Calculated properties

[r²SCAN] Mn grain-boundary diffusion in fcc Rh along the Σ5 (310)[001] symmetric tilt boundary (remark: this method missed its lab check): E_seg relative to the most stable bulk Rh site (negative = bound) = -0.15 eV